DFT results

[AM05] LiAg5Sb2O8 (No. 81) (remark: doubtful: the cell and its end members may not have kept one structure): formation energy referenced to the P-43n phases of Ag3SbO4 and Li3SbO4 = 3.569 meV atom⁻¹
[HSE06 hybrid DFT] Li5AgSb2O8 (No. 81) (remark: doubtful: the cell and its end members may not have kept one structure): formation energy referenced to the P-43n phases of Ag3SbO4 and Li3SbO4 = 13.48 meV atom⁻¹